formula; system; functional; remark; IIR per cell (E ⊥ surface) [km/mol]
amorphous SiO2 with 4.1 OH per nm²; "band of the rock of CH3 bonded to Si (the highest in wavenumber of 3 such; 3 modes per cell) at the reacting site after the step O-H* + SiMe3Cl → O-SiMe3* + HCl, 1.5 nm² cell"; DFT-PBEsol; "not checked against measurements; one small patch, and a learned potential made the glass; the product may have lower forms"; 57
clean Si(111)-2×2 with adatoms; band of the rock of PH2 bonded to Si (one mode per cell) at the reacting site after the step PH3(g) → PH2* + H* (at an adatom and the nearest rest atom (bare Si and bare Si)), 1.5 nm² cell; r²SCAN+rVV10; "not checked against measurements; this method's intensities are noisy on Si and Ge, and weak ones by twofold or more; the product may have lower forms"; 0.3
OH-terminated α-Al2O3(1-102) with 4.1 terminal OH nm⁻² and 4.1 bridging OH nm⁻²; "band of the bend of OH bonded to three Al (the lower in wavenumber of 2 such; 5 modes per cell), simulation cell of 1.2 nm²"; r²SCAN+rVV10; not checked against measurements; 57
NH2/NH-terminated β-Si3N4(0001) (6.0 NH2 nm⁻², 6.0 NH nm⁻²); "band of the N-H stretch of hydrogen-bonded NH2 bonded to two Si (the higher in wavenumber of 2 such; one mode per cell) at the reacting site before the step N-MoF5* + NH3 → N-MoF4(NH2)* + HF (earlier: MoF6 binds at N-H and loses F as HF; one surface proton had also moved), simulation cell of 1.5 nm²"; rev-vdW-DF2; not checked against measurements; 140